Simulation summary

compound	space group	system	method	remark	result
Rb2NiSb2	-	(100) film, about 7 Å thick (on the ordered crystal's own axes), with P for the outermost Sb	HSE12	-	computed minimum direct band gap 1.885 eV
monoclinic SrLa2Ag2Al7	C2/m	neutral vacant Ag site (VAg), relative to the pure elements, supercell of 36 atoms	PET-OMat-S (machine-learned potential)	-	E_f 0.90 eV
Y3Rh2Au3	-	slab cut parallel to the (10-10) plane, film thickness ~12 Å, plane indexed on the ordered lattice, Pd replacing the outermost Rh atoms	DFT-LDA	-	E_vac − EF 3.74 eV
tetragonal Ir4Co	I4/m	(110) facet, film thickness 12.6 Å	DFT (PBEsol)	-	total magnetic moment per atom 0.31 μB per atom
tetragonal Zn2GaPN4	I-4	(100) facet, film thickness 8.9 Å	HSEsol	-	computed minimum direct band gap 1.816 eV
Zr4AuAs	P4/mcc	(101) surface, 8.4 Å film	r2SCAN+SOC	-	E_vac − EF 3.63 eV
orthorhombic YSc2InN4	Imma	(110) facet, film thickness 11.5 Å	HSE06 hybrid DFT	-	ionisation energy 4.25 eV
La2Ni3Ge	P-6m2	(11-20) surface, 6.1 Å film	DFT (PBEsol)	-	surface energy 1.48 J m⁻²
Ti2TaCo7Pt2	P2/m	-	DFT (PBEsol)	doubtful: it relaxed to a cell whose proportions differ from the given one's by over 8%	DOS near EF (about ±0.4 eV) 1.036 states/eV per atom
monoclinic MgLu2TiO6	P2_1/c	neutral interstitial Li (Li_i), 40-atom host supercell	r2SCAN+D3(BJ)-ATM	-	net spin magnetisation per cell 1 μ_B; highest spin magnetic moment among all atomic sites 0.503 μ_B
rhombohedral Pt2AgB	R3m	(11-20) facet, film thickness 6.0 Å	HSE06 hybrid DFT	-	computed electronic band gap 0.00 eV
trigonal Nb2Sn2S7Se	P3m1	Bi substituting for Nb (BiNb) (next to 3 S and 3 Se), 1/6 substitution	HSE06+D3(BJ)	-	DOS near EF (about ±0.4 eV) 0.259 states/eV per atom
ZrAu2	I4/mmm	(100) surface, 8.9 Å film	DFT (PBEsol)	-	DOS near EF (about ±0.2 eV) 0.772 states/eV per atom
cubic Cs2MnBr6	Fm-3m	In substituting for Mn (InMn), 1/4 substitution	DFT (PBEsol)	doubtful: the moment doesn't fit the electron count, so bands are partly filled on this k-mesh	net spin magnetisation per cell 9.741 μ_B; highest spin magnetic moment among all atomic sites 2.949 μ_B
YAuSi	P63/mmc	neutral Au-on-Si antisite, 24-atom cell	OFR2	-	DOS near EF (about ±0.4 eV) 0.470 states/eV per atom
Sc6Al2O	Fm-3m	(111) surface, 15.2 Å film	SevenNet-0 (machine-learned potential)	-	surface energy 1.20 J m⁻²
åkermanite (Ca2MgSi2O7)	-	Cu substituting for Mg (CuMg), 1/4 substitution	PBEsol+D3(BJ)	doubtful: it includes the strain energy of another functional's geometry	substitutional energy 5.54 eV
trigonal GaAlTeS	P3m1	Sb substituting for Te (SbTe), 1/9 substitution	r2SCAN+D3(BJ)	-	cell parameter a 3.810 Å; length of lattice vector c 8.251 Å; mean distance between the dopant and its 3 nearest neighbours 2.612 Å; volumetric strain based on volume per atom -0.384 %
monoclinic Ti3Co3Pt2Al2	C2/m	-	PBEsol+DMFT	-	largest long-lived d-shell local moment in the paramagnetic state 0.919 μ_B; max. instantaneous d moment 1.597 μ_B; quasi-particle mass in units of the bare band mass 1.954
Cu2CdSnS2Se2	Fmm2	I substituting for Se, 1 in 8	r2SCAN meta-GGA	-	cell parameter a 8.133 Å; unit-cell edge length b 8.108 Å; length of lattice vector c 11.37 Å; mean distance between the dopant and its 4 nearest neighbours 2.855 Å; volumetric strain based on volume per atom 2.700 %
hexagonal LaPdAs	P6_3/mmc	(11-20) facet, film thickness 4.4 Å	r2SCAN meta-GGA	-	electron affinity χ 3.32 eV
monoclinic CoNi6Ge	Cm	near configuration	r2SCAN meta-GGA	-	closest separation of the Co atom pair 2.419 Å
RhNi3Al4	P4/mmm	Cu substituting for Ni (site 1 of 2), 1 in 12	r2SCAN+rVV10	-	DOS near EF (about ±0.4 eV) 0.436 states/eV per atom
P-Ti3AlC	-	Ge substituting for Ti (GeTi), 1/24 substitution	DFT (PBEsol)	-	substitutional energy 2.75 eV
tetragonal Sr2Pt4NiGe3	P-4m2	Ga substituting for Pt (GaPt) (site 2 of 3), 25% Ga doping	HSE06 hybrid DFT	-	DOS near EF (about ±0.4 eV) 0.464 states/eV per atom
trigonal ordered AlP0.25As0.75	P3m1	(11-20) facet, film thickness 6.0 Å	r2SCAN+rVV10	-	electron affinity χ 4.38 eV
cubic TiRhCoSn	F-43m	-	PBEsol+DMFT	not the ground state	largest long-lived d-shell local moment in the paramagnetic state 1.065 μ_B; max. instantaneous d moment 1.588 μ_B
hexagonal KCoCl3	P6_3/mmc	(10-10) facet, film thickness 17.7 Å	vdW-DF2	-	total magnetic moment per atom 0.60 μB per atom
Ag3Sn	I4/mmm	Zn substituting for Ag (site 1 of 2), 1 in 24	TM	-	DOS near EF (about ±0.4 eV) 0.307 states/eV per atom
trigonal Mg4Zn4S7Se	P3m1	neutral vacant S site (VS) (site 3 of 7), 48-atom host supercell	HISS	-	computed widest DOS gap near the Fermi level EF 3.234 eV; computed E_LUMO − E_HOMO 3.234 eV
cubic MgSc2Ir	Fm-3m	-	HSE06 hybrid DFT	-	computed electronic band gap 0.00 eV
orthorhombic InVO4	Cmcm	-	r2SCANh	-	computed widest DOS gap near the Fermi level EF 4.592 eV; computed E_LUMO − E_HOMO 4.592 eV